Calculated properties

| compound | symmetry | system | method | remark | result |
|---|---|---|---|---|---|
| c-elemental silicon | - | complex of a substitutional boron impurity and a substitutional tin impurity (BSi–SnSi), charge -1, atom: B with 3 Si at 2.06 Å and 1 Sn at 2.29 Å, part of the defect | HSE06 ΔSCF on r2SCAN geometries | such values missed their lab check, which had only other elements; one k-point can split like atoms by about 0.3 eV | B 1s BE shift referenced to the boron-on-silicon defect with charge -1 -0.12 eV |
| amorphous Al2O3 surface with an OH density of 7.2 nm⁻² | - | MoO2Cl2 adsorbed on a full inhibitor layer of pyrrole (bound by pyrrole + OH* → C4H4N* + H2O; 2.7 per nm²), 1.11 nm² cell | transition-state theory on r2SCAN+rVV10 | not checked against measurements; one patch of a glass that a learned potential made; the slab has a lower form; with estimated vibrations | Arrhenius E_a for molecular desorption at 400 °C 1.06 eV; log10(A_des / s⁻¹) for molecular desorption at 400 °C 17.7; log10(k_des/s⁻¹) for molecular desorption at 250 °C 7.5; log10(k_des/s⁻¹) for molecular desorption at 400 °C 9.8; log10(k_des/s⁻¹) for molecular desorption at 550 °C 11.2 |
| CuAu-ordered Ga0.5Al0.5As | - | phosphorus atom occupying an aluminum lattice site (PAl), an ordered alloy | G0W0 from r2SCAN + r2SCAN relaxation energies | a charge may not be stable; not converged with the cell's size; not checked against measurements | (-/0) defect level above the top of the valence band 1.93 eV |
| molecule of O2 occupying an interstice in an amorphous oxide of In and Zn in the atomic ratio 1:2 | - | - | HSE06 (relaxed in HSE06) | a learned potential made the glass; not checked against measurements, and a related check on crystals missed | standard deviation over sites beside voids of the effective correlation energy U 0.44 eV |
| monoclinic hafnium dioxide | - | complex of interstitial hydrogen and interstitial hydrogen (H_{i}–H_{i}), net spin 1 μB at charge -1 and 0 μB at charge -2, in a metastable form at charge -1 | DD-r2SCAN | one charge is never the lowest (negative U); it has rearranged away from the named sites; the pair isn't bound at some charges | generalised configuration coordinate offset ΔQ between the -1 and -2 charge states 3.68 amu^½ Å; maximum atomic displacement between charge states -1 and -2 0.53 angstrom |
| SiBrCl2/C49-TiSi2(021) (Si-terminated, a < c < b) | - | - | optB88-vdW//rev-vdW-DF2 | the same calculation in rev-vdW-DF2 missed its lab check; some starts fell apart, so it may be short-lived | reaction energy of formation from gaseous HCl, SiH4, HBr and H2 -3.35 eV |
| amorphous SiO2 with 4.1 OH per nm² | - | reaction O-H* + Ru(tmm)(CO)3 → O-Ru(CO)3(tmm·H)* (Ru(tmm)(CO)3 = tricarbonyl(trimethylenemethane)ruthenium) at a full inhibitor layer of CF3COOH (bound by CF3COOH + OH* → C2O2F3* + H2O; 3.4 per nm²), less one molecule per cell,, 1.45 nm² cell | HSE06-D3(BJ)//r2SCAN+rVV10 | not checked against measurements; from a constrained structure, not a true saddle; one patch of a glass that a learned potential made; the slab has a lower form | transition-state energy relative to the separated reactants 0.80 eV; activation barrier from the adsorbed state 1.39 eV; inhibitor-induced shift in transition-state energy (inhibited minus uninhibited surface, each at its best site) 0.68 eV |
| 180° ferroelectric domain wall parallel to (110) in the polar orthorhombic (Pca2_1) phase of ZrO2 | - | with the tetragonal pattern kept and the polar layers in register | LDA on r2SCAN+rVV10 geometries | not checked against measurements | domain-wall energy 287.1 mJ/m²; coherent domain-wall motion barrier per step, with O kept in its cation tetrahedron 40.2 mJ/m² |
| HfO2 (polar orthorhombic Pca2₁) doped with Pb on 6.25% of the cation sublattice and charge-balanced by vacancies on 3.12% of O sites | - | stress-free, one quasi-random Hf30Pb2O62 cell, single domain, axis 1 the long one and 3 along the polarization as counted from fluorite | PBEsol | not checked against measurements | stress-form piezoelectric constant (e33) -1.24 C/m2; stress-form piezoelectric constant (e31) -1.59 C/m2; stress-form piezoelectric constant (e32) -1.57 C/m2; stress-form piezoelectric constant (e15) -0.23 C/m2; stress-form piezoelectric constant (e24) 0.58 C/m2 |
| amorphous multicomponent oxide with In, Ga and Zn cations in a mole ratio of 10:1:1 | - | O vacancy (charge +1; the missing O was bonded to 4 In; nearest metals In at 2.2 Å, In at 2.2 Å, In at 2.3 Å, In at 2.3 Å and In at 3.4 Å) | LAK on r2SCAN geometries | not checked against measurements; a learned potential made the glass; it may ionize in a larger cell; this form is never the stable one in HSE06 | square root of the second central moment of the full EPR spectrum due to In, Ga and H hyperfine interactions 159.2 mT; square root of the second central moment of the full EPR spectrum due to In, Ga and H hyperfine interactions without the nucleus contributing most 48.6 mT; normalized participation ratio of the spin density (~180-atom cell) 0.095 |
| CrB-type NbB | Cmcm | - | RPBE | not checked against measurements | spin-summed Fermi surface area 21.2 Å⁻²; average carrier speed at the Fermi level 6.53 ×10⁵ m/s; density of states at the Fermi level 0.248 states/(eV atom) |
| the reaction CHC(O)CH2O* + O* → CHC(O)CHO* + OH* on Cu(111) | - | - | RPBE//rev-vdW-DF2 | - | activation barrier with respect to the separately adsorbed reactants 1.12 eV |
| BHN(C(CH3)(NCH3))(CH3) adsorbed on Ir(111) | - | - | rev-vdW-DF2 | some starts fell apart, so it may be short-lived | sum of net atomic Bader charges over the adsorbate -0.01 e; ΔΦ upon adsorption (1 adsorbate per 1.03 nm²) -1.43 eV; highest-frequency harmonic mode of the adsorbate 3039 cm^-1 |
| oxygen vacancy near the a-SiO2/a-InGaZnO4 interface | - | 1.3 Å into the amorphous InGaZnO4 from interface 1, total charge 0, reaction: the O vacancy + H2 → 2 H on its cations | HSE06 | one path at one site in one model; not checked against measurements | energy of the initial state with respect to the neutral site plus free H2 0.74 eV; apparent reaction barrier measured from the isolated neutral site and gaseous H2 1.45 eV; relative energy of the final state (zero: separated neutral site and H2 gas molecule) 0.53 eV |
| reaction 1/5 Mo3Si(s) + MoBr4(g) → 8/5 MoBr2(s) + 1/5 SiBr4(g) | - | - | optB88-vdW//rev-vdW-DF2 | this method missed its lab check, putting depositions too far uphill | electronic reaction energy ΔE_r -2.36 eV; thermodynamic driving force as ΔG of reaction at 200 °C, each gas at 1 bar -1.35 eV; thermodynamic driving force as ΔG of reaction at 300 °C, each gas at 1 bar -1.16 eV; thermodynamic driving force as ΔG of reaction at 400 °C, each gas at 1 bar -0.96 eV |
| wurtzite AlN alloyed with Zn and Si at 8.33% and 8.33% of the cation sites, respectively | - | stress-free, one quasi-random Al40Zn4Si4N48 cell | PBEsol | - | longitudinal sound velocity v_33^D 10.34 km/s |
| Ru grown pseudomorphically on Ag(110) | - | - | RPBE | the same calculation in r2SCAN+rVV10 missed its lab check on wetting | film growth energy per atom for ML 1 with unstrained bulk metal as the reference (negative sign = wetting) 2.54 eV; difference in surface energy between the 1 ML-covered and clean substrate, film atoms referenced to the bulk metal 3.24 J m-2; per-atom atomization energy of the first adsorbed monolayer, to free atoms and the bare substrate 3.44 eV; energy per atom to bury the first monolayer beneath the top substrate layer -0.56 eV |
| RuAl | Pm-3m | F trapped at a vacancy of Al, F next to 2 Al and 2 Ru, one Ru atom moved from its own site to a site of Al | r2SCAN | - | F vibrational energy ħω (lowest of three modes, frozen host lattice) 17 meV; intermediate ħω of the three localized F modes in a rigid host lattice 24 meV; energy of the highest of the three local vibrational modes of F in a frozen host lattice 37 meV |
| ferroelectric o-phase (Pca21) Hf0.5Zr0.5O2 (111) layer between two grounded Ru (0001) contacts | - | 6 cation planes thick, ordered alloy, hcp Ru strained to fit the film, abrupt single-domain model, polarization counted from cubic fluorite, with 1/2 O added for each outermost cation at its top interface, at the top electrode | LDA on r2SCAN+rVV10 geometries | the same calculation in r2SCAN+rVV10 missed its lab check; includes any change in the interface's bonding | n-type SBH difference between polarization states (away from minus toward the electrode) -0.11 eV |
| gaseous SnPhCl3⁺ | - | doublet, cation of: trichloro(phenyl)tin | ωB97X-D3(BJ) | - | r(Sn-C) (center to ligand) 2.140 angstrom; r(Sn-Cl) (center to ligand) 2.271 angstrom; minimum bond angle θ(C–Sn–Cl) 106 degrees; largest C–Sn–Cl bond angle 108 degrees; narrowest Cl–Sn–Cl angle 110 degrees; widest Cl–Sn–Cl angle 114 degrees |
| amorphous multicomponent oxide with In, Ga and Zn cations in a mole ratio of 1:2:1 | - | O atom (bonded to 3 In at 2.07 to 2.12 Å), defect-free, quenched sample 1 | LAK on r2SCAN geometries | such values missed their lab check; a learned potential made the glass | ¹⁷O QCC (C_Q) 4.55 MHz |
| non-crystalline Ga2O3 | - | O atom (bonded to 3 Ga; 2.65 Å from the defect) (the higher in shift of 2 such) at interstitial H (charge -1; as H on metal; nearest metals Ga at 1.6 Å, Ga at 2.8 Å, Ga at 2.9 Å, Ga at 3.0 Å and Ga at 3.2 Å) | r2SCAN | not checked against measurements; a learned potential made the glass; usually not the lowest form at this charge; without the cell's charged background, about 0.2 eV higher per unit of positive charge; with the core hole its sign may differ | initial-state oxygen 1s core-electron binding energy minus its mean value in the film without defects 0.81 eV; O 1s binding energy shift in the initial-state approximation, relative to the same atom without the defect -0.05 eV |
| the reaction Ta(CH3C(CH2)CH3)Cl4* → TaCl4* + CH3C(CH2)CH3* on Al-terminated Al3Ta(110) | - | - | harmonic transition-state theory on RPBE//rev-vdW-DF2 | - | 200 °C forward rate constant, log10(k/s⁻¹) 7.1; 300 °C forward rate constant, log10(k/s⁻¹) 8.0; 400 °C forward rate constant, log10(k/s⁻¹) 8.7 |
| amorphous In-Ga-Zn oxide (In:Ga:Zn = 1:1:2) | - | O atom (bonded to 2 In and 2 Zn; 3.82 Å from the defect) at interstitial H (charge +1; as a hydroxyl; nearest metals Zn at 2.5 Å, Zn at 2.6 Å, Zn at 2.6 Å, Zn at 2.9 Å and Zn at 3.0 Å) | HSE06 on r2SCAN geometries | such values missed their lab check; a learned potential made the glass; includes a lasting rearrangement of the glass | ¹⁷O QCC (C_Q) 1.72 MHz |
| amorphous HfO2 film on amorphous In2O3 | - | Hf atom (bonded to 6 O at 2.04 to 2.33 Å; 1.9 Å from the defect's centre; 0.4 Å into the amorphous HfO2 from the interface) at an O vacancy with added 2 H (charge +4; 0.3 Å into the amorphous In2O3 from the interface) in a stack | r2SCAN ΔSCF on HSE06 geometries | atoms' shifts narrowly missed their lab check; one small model of the interface; includes a wider rearrangement of the stack; atoms move off their sites; the passivant doesn't stay bonded at the defect; the frozen core made Hf's shifts 21% too large in test molecules | Hf 4f core-level shift relative to the same atom in the defect-free structure 0.50 eV |
| zincite (zinc(II) oxide) | - | vacant Zn lattice site, charge -2, no free-carrier scattering, 1e20 defects/cm³, averaged over directions | HSE06 (partly with r2SCAN force constants) + T-matrix and Boltzmann transport | the same calculation in r2SCAN missed its lab check on dopants that give free carriers; the defect's scattering is probably a little low; a lower structure may have been missed; this charge state may not be the stable one; rough, as an atom is too loosely held to be harmonic | k_L (T = 200 K) 35.4 W/(m·K); k_L (T = 400 K) 20.5 W/(m·K); k_L (T = 600 K) 14.5 W/(m·K) |
| ruthenium (0001) surface with a quarter of its top-layer atoms replaced by gold | - | - | r2SCAN+rVV10 | the slab's magnetism may be an artefact; the added element's arrangement is assumed | vacuum work function 5.2 eV |
| Mo(110) surface reaction step Al(CH3)3F(s) + MoF4(s) → Al(CH3)2F(s) + Mo(CH3)F4(s), with (s) denoting an adsorbed surface species | - | - | rev-vdW-DF2 | - | transition-state Al–C bond length for the bond being broken 2.51 angstrom; forming C-Mo bond distance at the TS 2.52 angstrom; magnitude of the imaginary frequency at the transition state in the rigid-slab approximation 260 cm^-1; Q_ads^TS (Bader, net) -2.07 e; ZPE correction to E_a,fwd -0.01 eV |
| amorphous multicomponent oxide with In, Ga and Zn cations in a mole ratio of 3:2:1 | - | O atom (bonded to 3 In; to 3 In and 1 Ga without the defect; 3.53 Å from the defect) at interstitial H (charge -1; as a hydroxyl; nearest metals In at 2.6 Å, In at 2.7 Å, In at 2.9 Å, In at 2.9 Å and Ga at 3.2 Å) | LAK on r2SCAN geometries | such values missed their lab check; a learned potential made the glass; it may ionize in a larger cell; metals trap two of the electrons, and in HSE06 such forms are almost never as stable as charge +1 | ¹⁷O QCC (C_Q) -3.14 MHz |
| amorphous In-Ga-Zn oxide (In:Ga:Zn = 1:3:2) | - | Ga atom (bonded to 4 O; 2.43 Å from the defect) at interstitial H (charge +1; as a hydroxyl; nearest metals Zn at 2.4 Å, Ga at 2.4 Å, In at 2.7 Å, Zn at 3.1 Å and In at 3.1 Å) | LAK on r2SCAN geometries | such values missed their lab check; a learned potential made the glass | C_Q (e²qQ/h) of ⁷¹Ga -15.6 MHz |
| the gas-phase dissociation C2F5Br⁻ → C2F5 + Br⁻ | - | parent molecule: bromopentafluoroethane | ωB97M-V//ωB97X-D3(BJ) | not checked against measurements | dissociation energy D_0 0.66 eV |
| the Σ11 (113)[1-10] symmetric tilt grain boundary in bcc Nb | - | - | PBEsol | the same calculation in r2SCAN missed its lab check | γ_GB 1.176 J m-2 |